P3O4Br [P4/mmm, No. 123] was studied in mTASK (remark: doubtful: the gap is so narrow that the bands may be inverted), where its mean electron effective mass equals 0.20 electron masses.
Within PET-OMAD-S (machine-learned potential), Ru5Pt3 [P-6m2, No. 187] (remark: without LO-TO splitting) is found to have a highest zone-center phonon frequency of 266 cm⁻¹.
Within r2SCAN, PdNi2Ga [P4/mmm, No. 123] (biaxially strained by +1.6% in the (110) plane) is found to have a net magnetic moment of 0.2 μB per atom.
Within PET-OMat-S (machine-learned potential), MnRhPtZn [F-43m] is found to have a volume of 14 Å³ per atom.
Cu2Al3 [P-3m1] (+1.2% shear strain between [11-20] and [0001]) was studied in r2SCAN, where its density of states within about 0.2 eV of the Fermi level equals 0.210 states/eV per atom, its energy relative to the unstrained cell equals 0.466 meV/atom and its shear stress equals 0.818 GPa.
BaAgGa3 [I-4m2, No. 119] was studied in PET-MAD-S 1.6 (machine-learned potential), where its shear modulus (Hill average) equals 30.88 GPa, its Young's modulus (Hill average) equals 76.93 GPa, its elastic constant C11 equals 91.08 GPa, its elastic constant C12 equals 24.65 GPa, its elastic constant C13 equals 36.00 GPa and its elastic constant C33 equals 78.17 GPa.
Within HSE06, Ba4BiAsO8 [Cmmm, No. 65] (+0.75% strain applied along the [100] axis) (remark: without LO-TO splitting) is found to have a highest zone-center phonon frequency of 686 cm⁻¹.
VNb3 [Fm-3m, No. 225] was studied in MACE-MPA-0 (machine-learned potential), where its lowest optical phonon at the zone centre (negative if imaginary) equals 133.6 cm⁻¹.
Within WC, Mn2CoSn [F-43m] (-2% biaxial strain in the (111) plane) (remark: doubtful: the run may have ended in a false, metastable or unconverged electronic or spin state) is found to have a spin polarisation near the Fermi level of -55.00 % and a largest spin moment on one atom of 3.106 μB.
VGe2 [I4/mmm, No. 139] was studied in PBEsol, where its volume equals 14 Å³ per atom.
Within r2SCAN, ZnCd5Se2Te4 [P3m1, No. 156] is found to have a lowest optical phonon at the zone centre (negative if imaginary) of 19.81 cm⁻¹, a mean lattice thermal conductivity at 300 K of 3.834 W/(m K), a lattice thermal conductivity across the c axis at 300 K of 4.193 W/(m K) and a mean lattice thermal conductivity at 300 K with a single isotope of each element of 3.889 W/(m K).
Within r2SCAN, La2Rh3Ge [R-3m, No. 166] (biaxially strained by -1.5% in the (0001) plane) is found to have a lowest optical phonon at the zone centre (negative if imaginary) of 68.79 cm⁻¹.
Within rev-vdW-DF2, K2Ca2SbBi [P4mm, No. 99] (remark: doubtful) is found to have a hole mass (harmonic mean over directions) of 2.201 m_e.
Within r2SCAN, PbMg4Te2Se3 [Cm, No. 8] is found to have a mean electron effective mass of 0.74 electron masses.
SnSe2O6 [P21/c, No. 14] (biaxially strained by +2.4% in the (100) plane) was studied in SevenNet-l3i5 (machine-learned potential), where its energy relative to the unstrained cell equals 2.354 meV/atom and its mean in-plane stress, positive in tension equals 0.960 GPa.
Within PBEsol, BaAuSn [P-6m2, No. 187] is found to have an elastic constant C13 of 36.89 GPa, an elastic constant C33 of 31.98 GPa, an elastic constant C44 of 24.78 GPa, a Poisson's ratio (Hill average) of 0.301, a longitudinal speed of sound in a polycrystal of 2.810 km/s and a transverse speed of sound in a polycrystal of 1.498 km/s.
Within r2SCAN+rVV10, VCr3B2 [Fmm2, No. 42] (+0.8% strain applied along the [001] axis) is found to have a density of states within about 0.2 eV of the Fermi level of 0.743 states/eV per atom, an energy relative to the unstrained cell of 0.794 meV/atom and a uniaxial stress, positive in tension of 3.465 GPa.
WMoN2 [Amm2] was studied in PBEsol, where its elastic Debye temperature equals 580.1 K.
ScZnIn2 [P4/mmm, No. 123] was studied in PET-OMAD-S (machine-learned potential), where its elastic constant C44 equals 40.50 GPa, its Poisson's ratio (Hill average) equals 0.277, its longitudinal speed of sound in a polycrystal equals 4.134 km/s, its transverse speed of sound in a polycrystal equals 2.296 km/s and its elastic Debye temperature equals 281.4 K.
TiNbNi [I4mm] was studied in SevenNet-0 (machine-learned potential), where its volume equals 15 Å³ per atom.
FeZn [Pm-3m, No. 221] was studied in LDA, where its formation energy equals 0.1 eV per atom.
SrPdGe3 [I4mm, No. 107] (at 5 gigapascals) was studied in PBEsol, where its lowest optical phonon at the zone centre (negative if imaginary) equals 97.52 cm⁻¹.
Within vdW-DF-cx, Sn6SSeTe4 [P3m1] (remark: doubtful: the gap is so narrow that the bands may be inverted) is found to have a mean electron effective mass of 0.17 electron masses.
Mg2Ni3Si Laves phase was studied in r2SCAN, where its lowest optical phonon at the zone centre (negative if imaginary) equals 133.8 cm⁻¹.